First-principles data

DFT (r2SCAN) predicts that CaIr4Zn8 (#139) has a 400–700 nm absorption cross section per volume of a sphere in water in the small-particle limit of 26 μm²/μm³ and a 700–1350 nm absorption cross section per volume of a sphere in water in the small-particle limit of 6.5 μm²/μm³.